Calculated properties

MgCu5 (F-43m, No. 216), Mg_Cu⁰ defect (6-fold site), 48-atom supercell, Cu-rich conditions; r²SCAN; defect formation energy: 0.42 eV